{"formula": "conversion of gas-phase Ni(PF3)4 to solid elemental nickel and 4 equiv of PF3 gas", "xc": "optB88-vdW//rev-vdW-DF2", "remark": "this method missed its lab check, putting depositions too far uphill", "electronic reaction energy [eV]": 1.89, "reaction free energy with each gas at 1 bar (200 °C) [eV]": -0.61, "reaction free energy with each gas at 1 bar (300 °C) [eV]": -1.08, "reaction free energy with each gas at 1 bar (400 °C) [eV]": -1.54}
{"formula": "amorphous SiO2 with 4.1 OH per nm²", "case": "tricarbonyl(trimethylenemethane)ruthenium adsorbed on a full inhibitor layer of acetic acid (bound by AcOH + OH* → C2H3O2* + H2O; 3.4 per nm²), less one molecule per cell,, 1.45 nm² cell", "xc": "transition-state theory on rev-vdW-DF2//r²SCAN+rVV10", "remark": "not checked against measurements; one patch of a glass that a learned potential made; the slab has a lower form; with estimated vibrations", "log10 of the rate constant of molecular desorption in s⁻¹ (150 °C)": 12.6}
{"formula": "amorphous InGaZnO4 with an amorphous Al2O3 overlayer", "case": "Zn atom (bonded to 3 O at 2.04 to 2.18 Å and 1 Ga at 2.41 Å; 3.4 Å from the defect's centre; 1.8 Å into the amorphous InGaZnO4 from the interface) at C on O's site with added H (charge +3; 0.3 Å into the amorphous InGaZnO4 from the interface) in a stack", "xc": "r²SCAN ΔSCF on HSE06 geometries", "remark": "atoms' shifts narrowly missed their lab check; one small model of the interface; includes a wider rearrangement of the stack; atoms move off their sites; a lower structure may be missing", "core-level Zn 2p binding-energy shift (relative to the same atom without the defect) [eV]": 0.40}
{"formula": "bare C54-TiSi2(001)", "case": "F atom (bonded to Ti of the surface; one of 3 alike) of reacted hexafluorobutadiene (split into C4F3 (on Si and Ti) and 3 × F (on Ti)), coverage 0.64 per nm²", "xc": "r²SCAN on r²SCAN+rVV10 geometries", "remark": "the thin slab distorts; the surface is metastable, as it has a lower form; other products may be lower", "Bader charge of F (ground state) [e]": -0.68, "Bader charge of F (with the core hole, counting its charge) [e]": -0.01, "adsorbate's gain of Bader electrons with the core hole (which overstates the charge transfer)": 0.46, "range of the initial-state F 1s shifts over the like atoms (highest less lowest) [eV]": 0.15}
{"formula": "A-type lanthanum oxide", "case": "manganese-on-lanthanum substitution, spin magnetic moments of 3 and 4 μB in charge states +1 and 0, respectively, metastable in charge state +1", "xc": "HISS", "remark": "one charge is never the lowest (negative U); may be a broken-symmetry spin state; the host also self-traps holes; such values missed their lab check", "vertical emission energy if radiative (hole capture at charge 0) [eV]": 0.08, "vertical photoionization energy (hole release from charge +1) [eV]": 2.42}
{"formula": "SrZn5", "sg": "Pnma", "case": "r2SCAN-relaxed structure, b < c < a", "xc": "GGA-PBEsol", "ballistic conductance per area (across the (001) plane) [×10¹⁵ S/m²]": 0.383, "ballistic conductance per area (across the (100) plane) [×10¹⁵ S/m²]": 0.386, "ballistic conductance per area (across the (010) plane) [×10¹⁵ S/m²]": 0.402, "ballistic conductance per area (across the (110) plane) [×10¹⁵ S/m²]": 0.393, "ballistic conductance per area (across the (101) plane) [×10¹⁵ S/m²]": 0.394, "ballistic conductance per area (across the (011) plane) [×10¹⁵ S/m²]": 0.399}
{"formula": "clean Si(001)-2×1 with one Sn atom just underneath the site", "case": "reaction AsH3(g) → AsH2* + H* (dissociative adsorption) at the two atoms of one dimer (bare Si and bare Si), surface supercell of 2.36 nm²", "xc": "r²SCAN+rVV10", "As-Si distance at the transition state (a bond that the reaction forms) [Å]": 2.40, "H-Si distance at the transition state (a bond that the reaction forms) [Å]": 2.14, "As-H distance at the transition state (a bond that the reaction breaks) [Å]": 1.63, "lower bound on the transition state's imaginary frequency [cm-1]": 843}
{"formula": "CH3CCH* dissociation to CH2CCH* + H* at the (111) surface of copper", "xc": "RPBE//rev-vdW-DF2", "remark": "not checked against measurements", "reaction energy (each species adsorbed separately) [eV]": 0.92}
{"formula": "2H-MoSe2 (P63/mmc) with Ta on 12.5% of the Mo sites (2.0×10²¹ cm⁻³)", "case": "bulk layered crystal, periodic array of neutral dopants, at the undoped r2SCAN+rVV10 lattice, no spin-orbit coupling", "xc": "LAK on r²SCAN+rVV10 geometries", "remark": "not checked against measurements", "band velocity relative to the undoped band's (corrected for the array's band folding, at the Fermi surface)": 1.02, "spectral weight kept by the unfolded band (at the Fermi surface) [%]": 83, "share of the band on Ta (at the Fermi surface) [%]": 6.8, "share of the band on the replaced atom before doping (at the Fermi surface) [%]": 9.4}
{"formula": "gas-phase conversion of SiH2Cl2 to SiHCl2NHN(CH3)2 via protonolysis by (CH3)2NNH2 with release of H2", "xc": "transition-state theory with Eckart tunneling on ωB97M-V//ωB97X-D3(BJ)", "remark": "this method missed its lab check on rates", "log10 of the reaction probability per collision (100 °C, high-pressure limit)": -24.7, "log10 of the reaction probability per collision (200 °C, high-pressure limit)": -20.9, "log10 of the reaction probability per collision (300 °C, high-pressure limit)": -18.4, "log10 of the reaction probability per collision (400 °C, high-pressure limit)": -16.6}
{"formula": "titanium monosilicide (TiSi)", "sg": "Pnma", "case": "titanium atoms randomly occupying silicon lattice sites, concentration 12% on the silicon sublattice, 6.2 per 100 sites overall", "xc": "GGA-PBEsol", "shortest distance from Si to the nearest Si [Å]": 2.34, "shortest distance from Si to the nearest Ti [Å]": 2.40, "shortest distance from Ti to the nearest Ti [Å]": 2.43}
{"formula": "missing O atom near the interface of an Al2O3 film on GaN(0001)", "case": "Ga-face (0001) GaN/a-Al2O3 interface 1, site 4.8 Å into the Al2O3, bonded to 3 Al", "xc": "TASK", "remark": "one site in one model; not converged with the cell's size; a lower structure may be missing; the same calculation in HSE06 missed its lab check", "effective correlation energy U (charge +1) [eV]": -0.18}
{"formula": "reaction Mo(NH3)(Cp)* → Mo(Cp)* + NH3* on Mo/N-terminated β-Mo2N(001)", "xc": "harmonic transition-state theory on r²SCAN+rVV10//rev-vdW-DF2", "remark": "the same calculation in rev-vdW-DF2 missed its lab check on barriers", "log10 of the forward rate constant in s⁻¹ (200 °C)": 13.0, "log10 of the forward rate constant in s⁻¹ (300 °C)": 13.1, "log10 of the forward rate constant in s⁻¹ (400 °C)": 13.1}
{"formula": "SrHfO3 perovskite", "case": "sp. gr. Pnma, zero external stress", "xc": "r²SCAN+rVV10", "remark": "not checked against measurements", "mean bond length of Sr [Å]": 2.687, "shortest bond of Sr [Å]": 2.518, "effective coordination number of Sr": 8.2, "largest displacement of Sr from its ideal site [Å]": 0.16, "mean bond length of Hf [Å]": 2.078, "shortest bond of Hf [Å]": 2.077}
{"formula": "thermal ALD of Ru on Ru(0001) using Ru(CO)5 and N2H4", "case": "doses: 10 Pa for 2 s then 100 Pa for 10 s, with 5 s purges", "xc": "a mean-field microkinetic model on optB88-vdW//rev-vdW-DF2 (worse than guessing on published processes)", "remark": "this model missed its lab check; the model has no sink for the precursor's carbon, so any that stays limits growth; unlimited, CVD-like growth from an endless supply of gas, with solid C favoured", "net Ru growth per cycle (200 °C) [atoms/nm²]": 5600, "net Ru growth per cycle (300 °C) [atoms/nm²]": 140000}
{"formula": "Zr5Sb3S", "sg": "P63/mcm", "case": "at the r2SCAN equilibrium geometry", "xc": "r²SCAN", "product ρλ of resistivity and mean free path (constant mean free path, along a) [×10⁻¹⁶ Ω m²]": 32.4, "product ρλ of resistivity and mean free path (constant mean free path, along c) [×10⁻¹⁶ Ω m²]": 15.5, "product ρλ of resistivity and mean free path (constant mean free path, from the conductivity's mean over directions) [×10⁻¹⁶ Ω m²]": 23.8}
{"formula": "amorphous In-Zn mixed oxide with a molar In-to-Zn ratio of 1:2", "case": "Zn atom (neighbours O at 2.00, 2.05, 2.10, 2.19 and 2.24 Å; nearest metal Zn at 2.93 Å), undefected host, quenched structure no. 2", "xc": "r²SCAN ΔSCF", "remark": "not checked against measurements; a learned potential made the glass", "core-level Zn 2p binding-energy shift (relative to its element's mean in the defect-free film) [eV]": -0.12}
{"formula": "Si(001) with a nitrided SiO2 layer", "case": "Si dangling bond (backed by three Si, a model of the Pb1 centre) near the interface, d_int = 0.6 Å (in Si, from interface #2)", "xc": "TASK", "remark": "one site in one model; the same calculation in HSE06 failed its lab check", "transition level above valence band of Si (0/-1) [eV]": 0.64}
{"formula": "zinc-blende SiC (3C, F-43m) with 3.7% B substitution on the C sublattice (1.8×10²¹ dopants/cm³)", "case": "periodically repeated neutral dopants, lattice constants fixed at the undoped r2SCAN values, no SOC", "xc": "HSE06 on r²SCAN geometries", "remark": "not checked against measurements; its carriers are neither clearly free nor bound; the valence band edge is ill-defined", "shift on doping of the lowest level into which the valence band edge splits (minority spin) [eV]": -0.285, "spectral weight of the lowest level into which the valence band edge splits (minority spin) [%]": 49, "shift on doping of the second-lowest level into which the valence band edge splits (minority spin) [eV]": 0.719, "spectral weight of the second-lowest level into which the valence band edge splits (minority spin) [%]": 49}
{"formula": "the reaction Al(CH3)* → Al* + CH3* on Al-terminated γ-TiAl(110)", "xc": "rev-vdW-DF2", "remark": "this method missed its lab check", "activation barrier from the adsorbed reactant [eV]": 1.23}
{"formula": "Pd2Si", "sg": "P-62m", "case": "free-standing 0.55 nm thick (0001) film, 3 atomic layers, both faces Pd/Si-terminated and cut 1.75 Å above the next Pd/Si layer, 300 K, current along [1-100]", "xc": "RPBE on rescaled r²SCAN geometries", "remark": "not checked against measurements", "ballistic conductance per width [G₀/nm]": 4.93, "ballistic conductance per cross-sectional area [×10¹⁵ S/m²]": 0.691, "ratio to the bulk's ballistic conductance per area": 1.95, "ratio to the bulk's conductivity (at the same constant relaxation time)": 1.26}
{"formula": "free-standing ZrO2 slab (parent phase: polar orthorhombic Pca21, orientation: (101), cation layers: 12)", "case": "polar axis along c, clean surfaces, labeled by the as-cut polarization", "xc": "one-shot HSE06 on r²SCAN+rVV10 orbitals and geometries", "remark": "not checked against measurements; the film left that phase as it relaxed, and what it became depends on the search", "excess energy per surface area (mean of both faces, relative to the crystal) [J/m²]": 1.728, "energy relative to the bulk monoclinic (P21/c) phase [meV per cation]": 395.7}
{"formula": "electron-impact fragmentation of CF3CH2CHF2 gas into the cation CF3CH2CHF⁺ and the atomic anion F⁻", "case": "parent molecule: 1,1,1,3,3-pentafluoropropane", "xc": "CCSD(T)//ωB97X-D3(BJ)", "remark": "not checked against measurements", "thermochemical threshold energy at 0 K [eV]": 10.27}
{"formula": "a-SiBCN containing 8 at.% H (Si28B24N54C8H10 cell)", "case": "one CO molecule", "xc": "rev-vdW-DF2 on r²SCAN+rVV10 geometries", "remark": "not checked against measurements; the glass is a bond-switching model; for the intact gas, which may also react with the glass; may be too low, as a cell with no path isn't counted", "barrier to permeation (highest point of the easiest path through the glass, relative to the free gas, median over 4 cells) [eV]": 1.06}